r2SCAN predicts that hexagonal Mg6AuGa2 (P-62m) has a volume of 19.6 Å³/atom.